Calculated properties

| Compound | Case | Method | Remark | Length of the longest Ni-C bond within the adsorbed species [Å] | Longest intra-adsorbate C-C bond length [Å] |
|---|---|---|---|---|---|
| Ni(CH2CHCH2)Cp adsorbed on Ni/Si-terminated NiSi(111) precovered with 5.2 Cl per nm² | 1.16 nm² cell | rev-vdW-DF2 | the search may have missed a lower arrangement of the layer | 2.14 | 1.44 |